Simulation summary

C10H6N2O4S in P-1; r2SCAN+rVV10; C 2p orbital occupancy per atom: 2.5; C 2p-band center vs. VBM (occupied states): -5.28 eV; H 1s orbital occupancy per atom: 0.6; H 1s-band center vs. VBM (occupied states): -6.32 eV; O 2p orbital occupancy per atom: 4.5; O 2p-band center vs. VBM (occupied states): -3.87 eV
SrZrPt2 in P4/mmm; r2SCAN meta-GGA; unsigned quadrupole coupling constant (QCC) of Zr: 26.2 MHz; highest Zr NQR frequency: 7.85 MHz
KVOBr4 in C2; r2SCAN+rVV10 shifted to the HSE06 gap; refractive index n$_b$ at 589 nm: 2.10; real part of the refractive index for E ∥ c at 589 nm: 2.82; refractive index at 589 nm normal to the bc plane: 3.78
La2Rh3In in R-3m; r2SCAN meta-GGA; plasma energy ħω_p: 3.40 eV; rms electron group velocity at E$_F$: 4.68 ×10⁵ m/s; ρλ: 21.2 ×10⁻¹⁶ Ω m²; lowest Drude plasma frequency: 3.28 eV; plasma frequency along the direction where it is highest: 3.63 eV; resistivity scaling figure of merit ρλ for the best axis: 18.8 ×10⁻¹⁶ Ω m²
OsBr$_6$Cl in C2/c, no. 15; r2SCAN+rVV10; Os 5d orbital occupancy per atom: 6.1; Os 5d-band center vs. VBM (occupied states): -3.45 eV; Br 4p orbital occupancy per atom: 5.1; Br 4p-band center vs. VBM (occupied states): -2.20 eV; Cl 3p orbital occupancy per atom: 5.1; Cl 3p-band center vs. VBM (occupied states): -2.73 eV
CuAg$_3$I$_4$ in I$\bar{4}$2m, no. 121; r2SCAN+rVV10; m$_e$*: 0.20 m_0
HfU$_2$Na$_2$S$_6$ in C2/m, no. 12; r2SCAN meta-GGA; computed full band gap of the gapped spin channel: 2.89 eV
TaZr$_3$Te$_8$ in R$\bar{3}$m, no. 166; r2SCAN+rVV10; CIELAB lightness L*: 58; CIELAB red-green coordinate a*: 11; b* (CIELAB color): 1; C*: 12
AmNa$_3$I$_6$ in C2, no. 5; r2SCAN+rVV10; shortest Am–I distance: 3.10 Å; shortest Na–I distance: 3.16 Å
InTaPd$_2$ in P4/mmm, no. 123; r2SCAN meta-GGA; unscreened Drude plasma frequency ħω_p: 6.15 eV; minimum unscreened plasma energy over polarizations: 5.85 eV; lowest plasmon energy ħω_pl: 11.74 eV; −ε$_1$/ε$_2$ at 633 nm: 0.26; total solar absorptance of an opaque surface: 37 %; daylight transmission at 10 nm thickness: 34 %
Ag5In2O6 in P-31m; r2SCAN meta-GGA; total magnetic moment per atom: 0.00 μ_B/atom
AgAlSnSe4 in Imma; r2SCAN shifted to the HSE06 gap; n (E ∥ a, λ = 589 nm): 2.84; refractive index n$_b$ at 589 nm: 3.07; real part of the refractive index for E ∥ c at 589 nm: 3.00
NbCl$_4$ in C2/m, no. 12; r2SCAN+rVV10; m$_e$*: 2.70 m_0
Ir$_3$UB$_2$ in P6/mmm, no. 191; r2SCAN meta-GGA; U 6d PDOS at E$_F$ (states/eV/U atom): 0.14; U 5f PDOS at E$_F$ (states/eV/U atom): 1.09; Ir 5d PDOS at E$_F$ (states/eV/Ir atom): 0.22; B 2p PDOS at E$_F$ (states/eV/B atom): 0.10
LaAgAuGe2 in I-4m2; r2SCAN meta-GGA; CIELAB lightness L*: 76; CIELAB red-green coordinate a*: -3; b* (CIELAB color): 0.00; C*: 3
MnN$_2$O$_6$ in Pa$\bar{3}$, no. 205; r2SCAN+U; incompressibility: 34 GPa